{"formula": "Fe₄S₃Te", "sg": "P4mm", "case": "(001) in-plane biaxial strain of +3%", "xc": "PBE+D3(BJ)", "remark": "doubtful", "unit-cell edge length a [angstrom]": 3.723, "c [angstrom]": 9.844, "mass density [g/cm3]": 5.441, "average nearest-neighbor distance ⟨dNN⟩ [angstrom]": 2.204, "shortest Te–neighbor distance in the first coordination shell [angstrom]": 2.476, "distance from Te to its farthest first-shell neighbor [angstrom]": 2.476}
{"formula": "In2GaP3", "sg": "P3m1", "xc": "GGA-PBE", "unit-cell edge length a [angstrom]": 4.108, "c [angstrom]": 10.09, "mass density [g/cm3]": 4.418, "average nearest-neighbor distance ⟨dNN⟩ [angstrom]": 2.479}
{"formula": "Hf₂ZrGeS₈", "sg": "Pmm2", "case": "at 4.5 GPa", "xc": "GGA-PBEsol", "unit-cell edge length a [angstrom]": 4.554, "b-axis length [angstrom]": 7.818, "c [angstrom]": 6.344, "mass density [g/cm3]": 5.715, "average nearest-neighbor distance ⟨dNN⟩ [angstrom]": 2.416, "mean Ge-site bond distance (CN = 8) [angstrom]": 2.658}
{"formula": "Ni₂Sn₂O₇", "sg": "Fd3̄m", "xc": "PBE+U", "unit-cell edge length a [angstrom]": 9.825}
{"formula": "TlCrSi₂O₆", "sg": "C222", "xc": "PBE+U", "unit-cell edge length a [angstrom]": 5.567, "b-axis length [angstrom]": 10.28, "c [angstrom]": 5.589}
{"formula": "NiPdRh4S8", "sg": "F-43m", "case": "at 6 GPa", "xc": "GGA-PBE", "unit-cell edge length a [angstrom]": 9.701, "mass density [g/cm3]": 6.063, "average nearest-neighbor distance ⟨dNN⟩ [angstrom]": 2.262, "shortest Rh–neighbor distance in the first coordination shell [angstrom]": 2.342, "distance from Rh to its farthest first-shell neighbor [angstrom]": 2.365, "volumetric change [%]": -4.361}
{"formula": "Mo₂S₃Se", "sg": "P3m1", "case": "-1% [11̄00] uniaxial strain", "xc": "PBE+D3(BJ)", "unit-cell edge length a [angstrom]": 3.157, "c [angstrom]": 12.25, "mass density [g/cm3]": 5.730, "average nearest-neighbor distance ⟨dNN⟩ [angstrom]": 2.414, "shortest Mo–neighbor distance in the first coordination shell [angstrom]": 2.389, "distance from Mo to its farthest first-shell neighbor [angstrom]": 2.519}
{"formula": "NiAl₄O₇", "sg": "Cmcm", "xc": "PBE+U", "unit-cell edge length a [angstrom]": 12.75, "b-axis length [angstrom]": 7.295, "c [angstrom]": 5.940}
{"formula": "1T-HfSe₂", "sg": "P3̄m1", "case": "-0.5% [112̄0] uniaxial strain", "measured": "unstrained HfSe2 (P-3m1): a = 3.75, c = 6.16 Å (X-ray diffraction), density = 7.46 g/cm³", "xc": "PBE+D3(BJ)", "unit-cell edge length a [angstrom]": 3.714, "c [angstrom]": 6.071, "mass density [g/cm3]": 7.727, "average nearest-neighbor distance ⟨dNN⟩ [angstrom]": 2.666, "shortest Hf–neighbor distance in the first coordination shell [angstrom]": 2.666, "distance from Hf to its farthest first-shell neighbor [angstrom]": 2.670}
{"formula": "Mg4AsI5", "sg": "I4/mmm", "xc": "PBE+D3(BJ)", "unit-cell edge length a [angstrom]": 5.685, "c [angstrom]": 20.21, "mass density [g/cm3]": 4.101, "average nearest-neighbor distance ⟨dNN⟩ [angstrom]": 2.763}
{"formula": "V₆PtPd", "sg": "Pm3̄", "xc": "GGA-PBEsol", "unit-cell edge length a [angstrom]": 4.752, "mass density [g/cm3]": 9.395, "average nearest-neighbor distance ⟨dNN⟩ [angstrom]": 2.439, "shortest Pd–neighbor distance in the first coordination shell [angstrom]": 2.658, "distance from Pd to its farthest first-shell neighbor [angstrom]": 2.658}
{"formula": "NbWSe2Te2", "sg": "P3m1", "xc": "PBE+D3(BJ)", "unit-cell edge length a [angstrom]": 3.426, "c [angstrom]": 26.62, "mass density [g/cm3]": 8.471, "average nearest-neighbor distance ⟨dNN⟩ [angstrom]": 2.649}
{"formula": "hexagonal Pd₂Si", "case": "at 2.5 GPa", "measured": "Pd2Si (Fe2P type, P-62m) at ambient pressure: a = 6.5 Å; Pd2Si (hexagonal, large cell, P-62m) at ambient pressure: density = 9.46 g/cm³", "xc": "GGA-PBEsol", "unit-cell edge length a [angstrom]": 6.461, "c [angstrom]": 3.410, "mass density [g/cm3]": 9.733, "average nearest-neighbor distance ⟨dNN⟩ [angstrom]": 2.452, "shortest Si–neighbor distance in the first coordination shell [angstrom]": 2.404, "distance from Si to its farthest first-shell neighbor [angstrom]": 2.619}
{"formula": "ZrTa5C6", "sg": "P-3m1", "case": "-2% biaxial strain in the (0001) plane", "xc": "GGA-PBE", "unit-cell edge length a [angstrom]": 3.128, "c [angstrom]": 15.86, "mass density [g/cm3]": 13.20, "average nearest-neighbor distance ⟨dNN⟩ [angstrom]": 2.227, "shortest Ta–neighbor distance in the first coordination shell [angstrom]": 2.208, "distance from Ta to its farthest first-shell neighbor [angstrom]": 2.234}
{"formula": "Ta₃W₄Ag", "sg": "Pm", "xc": "GGA-PBE", "unit-cell edge length a [angstrom]": 2.761, "b-axis length [angstrom]": 4.655, "c [angstrom]": 10.63, "mass density [g/cm3]": 16.92, "average nearest-neighbor distance ⟨dNN⟩ [angstrom]": 2.746, "∠(a, c) of the conventional cell [degrees]": 94.97}
{"formula": "ZnIn2SnO6", "sg": "P-6m2", "xc": "GGA-PBE", "unit-cell edge length a [angstrom]": 3.548, "c [angstrom]": 12.07, "mass density [g/cm3]": 6.434, "average nearest-neighbor distance ⟨dNN⟩ [angstrom]": 2.063, "shortest Sn–neighbor distance in the first coordination shell [angstrom]": 1.991, "distance from Sn to its farthest first-shell neighbor [angstrom]": 2.048}